First-principles data

At the r2SCAN+rVV10 level, a C atom (in C5H7CuO2; bonded to 3 H and C; one of 2 alike) of the adsorbed product of the step O-H* + Cu(acac)2 → O-Cu(acac)* + Hacac on α-cristobalite SiO2(101) with 4.9 single silanols per nm² (coverage 0.61 per nm²) (remark: the product may have lower forms) shows a d(C–H) of 1.09 Å, an internuclear distance of the carbon-carbon bond of 1.50 Å and a height along the surface normal, measured from the adsorbate-free slab's topmost heavy atom of 1.6 Å. According to r2SCAN+rVV10, a C atom (bonded to 3 H and Al) of intact adsorbed AlMe on bare Cu(111) (coverage 1.14 per nm²) has a d(C–H) of 1.09 Å, a d(C–Al) of 1.94 Å and a height along the surface normal, measured from the adsorbate-free slab's topmost heavy atom of 3.8 Å. At the r2SCAN+rVV10 level, a C atom (bonded to 3 H and C; one of 4 alike) of intact adsorbed Hf(NEtMe)4 on bare C54-TiSi2(001) (coverage 0.64 per nm²) (remark: the thin slab distorts; the surface is metastable, as it has a lower form) shows a d(C–H) of 1.09 Å, an internuclear distance of the carbon-carbon bond of 1.53 Å and a height along the surface normal, measured from the adsorbate-free slab's topmost heavy atom of 3.8 Å. At the r2SCAN+rVV10 level, a C atom (bonded to H and 2 C, and to Hf of the surface) of intact adsorbed hexafluoroacetylacetone (enol) on hydroxylated monoclinic HfO2(-111), with 2.3 terminal OH, 2.3 bridging OH and 2.3 H2O per nm² (coverage 0.76 per nm²) (remark: at best metastable, as a reacted form is lower; a bond of the surface opens) shows a d(C–H) of 1.08 Å, a shortest C–C bond length of 1.38 Å, a longest C–C bond length of 1.51 Å, a bond length between adsorbate C and surface Hf of 2.57 Å and a height along the surface normal, measured from the adsorbate-free slab's topmost heavy atom of 0.6 Å. According to r2SCAN+rVV10, a C atom (bonded to H, 2 C and Mo; C-C 1.39 to 1.42 Å, C-Mo 2.40 Å; one of 5 alike) of intact adsorbed Mo(C6H6)2 on bare (0001)-oriented ruthenium surface (adsorbed at a surface density of 0.99 × 10¹⁴ per cm²) (remark: partly dissociated, with a bond stretched by over 18%; at best metastable, as a reacted form is lower) has a d(C–H) of 1.08 Å and a height along the surface normal, measured from the adsorbate-free slab's topmost heavy atom of 4.1 Å. At the r2SCAN+rVV10 level, a C atom (in C2H5; bonded to 2 H and C, and to Si of the surface) of reacted AlEt3 (split into C4H11AlO (with OH from the slab, with no bond to the surface) and C2H5 (on Si)) on Si0.5Ge0.5(100), with OH on each dimer's Si and H on its Ge, on alternate sides of the row (coverage 0.82 per nm²) (remark: one random arrangement of the alloy; other products may be lower) shows a d(C–H) of 1.10 Å, an internuclear distance of the carbon-carbon bond of 1.53 Å, a bond length between adsorbate C and surface Si of 1.91 Å and a height along the surface normal, measured from the adsorbate-free slab's topmost heavy atom of 0.3 Å. According to r2SCAN+rVV10, a C atom (bonded to H and 2 C, and to Ni of the surface) of intact adsorbed CpH on clean (010)-oriented NiSi surface (Pnma convention, b shorter than a and c) (adsorbed at a surface density of 0.89 × 10¹⁴ per cm²) (remark: the thin slab distorts; the surface is metastable, as it has a lower form) has a d(C–H) of 1.08 Å, a shortest C–C bond length of 1.36 Å, a longest C–C bond length of 1.52 Å, a bond length between adsorbate C and surface Ni of 2.31 Å and a height along the surface normal, measured from the adsorbate-free slab's topmost heavy atom of 2.2 Å. According to r2SCAN+rVV10, a C atom (in C2H5O; bonded to 3 H and C) of reacted EtOH (split into C2H5O (on Si) and H (on C)) on bare (11-20) face of 4H-SiC (adsorbed at a surface density of 0.93 × 10¹⁴ per cm²) (remark: other products may be lower) has a d(C–H) of 1.09 Å, an internuclear distance of the carbon-carbon bond of 1.51 Å and a height along the surface normal, measured from the adsorbate-free slab's topmost heavy atom of 3.3 Å. According to r2SCAN+rVV10, a C atom (in C2H5Zn; bonded to 2 H, C and Zn) of the adsorbed product of the step O-H* + ZnEt2 → O-ZnEt* + C2H6 on hydroxylated monoclinic ZrO2(-111), with 2.3 terminal OH, 2.3 bridging OH and 2.3 H2O per nm² (coverage 0.75 per nm²) (remark: the product may have lower forms) has a d(C–H) of 1.10 Å, an internuclear distance of the carbon-carbon bond of 1.53 Å, a d(C–Zn) of 1.96 Å and a height along the surface normal, measured from the adsorbate-free slab's topmost heavy atom of 1.6 Å. At the r2SCAN+rVV10 level, a C atom (in C2H5; bonded to 2 H and C, and to Ge of the surface; one of 2 alike) of the adsorbed product of the step ZnEt* → Zn* + Et* (earlier: ZnEt2 dissociates at its bond to Et) on unpassivated germanium (100) in the p(2×2) tilted-dimer structure (adsorbed at a surface density of 0.78 × 10¹⁴ per cm²) (remark: the product may have lower forms) shows a d(C–H) of 1.09 Å, an internuclear distance of the carbon-carbon bond of 1.52 Å, a bond length between adsorbate C and surface Ge of 1.99 Å and a height along the surface normal, measured from the adsorbate-free slab's topmost heavy atom of 1.4 Å. At the r2SCAN+rVV10 level, a C atom (in CH3; bonded to 3 H, and to 3 Co of the surface) of reacted AlHMe2 (split into CH3Al (on Co), H (on Co) and CH3 (on Co)) on bare (0001)-oriented cobalt surface (adsorbed at a surface density of 1.19 × 10¹⁴ per cm²) (remark: other products may be lower) shows a d(C–H) of 1.11 Å, a bond length between adsorbate C and surface Co of 2.16 Å and a height along the surface normal, measured from the adsorbate-free slab's topmost heavy atom of 1.7 Å. At the r2SCAN+rVV10 level, a C atom (in CHO; bonded to H and O, and to O of the surface) of reacted HCOOH (split into OH (on Zn) and CHO (on O and Zn)) on hydroxylated w-ZnO(0001) with a bridging OH coverage of 5.6 nm⁻² (adsorbed at a surface density of 0.92 × 10¹⁴ per cm²) (remark: the slab has an unscreened polarization field; other products may be lower) shows a d(C–H) of 1.11 Å, a d(C–O) of 1.24 Å, a bond length between adsorbate C and surface O of 1.27 Å and a height along the surface normal, measured from the adsorbate-free slab's topmost heavy atom of 1.3 Å. According to r2SCAN+rVV10, a C atom (in C2H5O; bonded to 3 H and C) of the adsorbed product of the step OH* + EtOH → OEt* + H2O on hydroxylated β-Ga2O3(010) (5.8 terminal OH/nm², 5.8 bridging OH/nm²) (adsorbed at a surface density of 0.73 × 10¹⁴ per cm²) (remark: the product may have lower forms) has a d(C–H) of 1.09 Å, an internuclear distance of the carbon-carbon bond of 1.52 Å and a height along the surface normal, measured from the adsorbate-free slab's topmost heavy atom of 1.0 Å. According to r2SCAN+rVV10, a C atom (in C2H6N; bonded to 3 H and N; C-N 1.48 Å; one of 2 alike) of the adsorbed product of the step Hf(NMe2)3* → Hf(NMe2)2* + NMe2* (earlier: Hf(NMe2)4 dissociates at its bond to NMe2) on bare amorphous InGaZnO4 (coverage 0.86 per nm²) (remark: one small patch, and a learned potential made the glass; the product may have lower forms) has a d(C–H) of 1.09 Å and a height along the surface normal, measured from the adsorbate-free slab's topmost heavy atom of 0.1 Å. According to r2SCAN+rVV10, a C atom (bonded to 2 H, C and Al, and to Ta of the surface; one of 2 alike) of intact adsorbed AlEt3 on TaN(100) (cubic, clean, distorted) (adsorbed at a surface density of 0.65 × 10¹⁴ per cm²) (remark: the thin slab distorts; the surface is metastable, as it has a lower form) has a d(C–H) of 1.10 Å, an internuclear distance of the carbon-carbon bond of 1.53 Å, a d(C–Al) of 2.07 Å, a bond length between adsorbate C and surface Ta of 2.58 Å and a height along the surface normal, measured from the adsorbate-free slab's topmost heavy atom of 1.9 Å. At the r2SCAN+rVV10 level, a C atom (in C2H5; bonded to 3 H and C) of reacted C2H6 (split into C2H5 (on Si) and H (on N)) on bare (0001) face of beta-Si3N4 (adsorbed at a surface density of 0.67 × 10¹⁴ per cm²) (remark: the surface is metastable, as it has a lower form; other products may be lower) shows a d(C–H) of 1.09 Å, an internuclear distance of the carbon-carbon bond of 1.53 Å and a height along the surface normal, measured from the adsorbate-free slab's topmost heavy atom of 2.7 Å. At the RPBE at r2SCAN's lattice level, the H–C complex (H(i)–C(As)) in B3 aluminium arsenide (0 charge state, C_3v configuration) shows a defect bond length d_C-H from a single-k-point calculation in the 64-site supercell of 1.126 Å. According to r2SCAN+rVV10, a C atom (in C4H10AlO2; bonded to H, O and 2 C) of the adsorbed product of the step O-AlMe(OiPr)* + H2O2 → O-Al(OMe)(OiPr)* + H2O (earlier: AlMe2(OiPr) monomer binds at O-H and loses Me as CH4) on (0001)-oriented α-Al2O3 with its surface hydroxylated to 15.3 bridging OH per nm² (adsorbed at a surface density of 0.73 × 10¹⁴ per cm²) (remark: the product may have lower forms) has a d(C–H) of 1.10 Å, a d(C–O) of 1.41 Å, a shortest C–C bond length of 1.52 Å, a longest C–C bond length of 1.53 Å and a height along the surface normal, measured from the adsorbate-free slab's topmost heavy atom of 3.4 Å. At the r2SCAN+rVV10 level, a C atom (bonded to H and 2 C, and to 3 W of the surface) of intact adsorbed tricarbonyl(1,3-cyclohexadiene)ruthenium on bare W(110) (coverage 0.88 per nm²) (remark: partly dissociated, with a bond stretched by over 18%) shows a d(C–H) of 1.17 Å, a shortest C–C bond length of 1.50 Å, a longest C–C bond length of 1.52 Å, a shortest adsorbate–surface C–W distance of 2.32 Å, a d_max(C–W_surf) of 2.51 Å and a height along the surface normal, measured from the adsorbate-free slab's topmost heavy atom of 1.7 Å.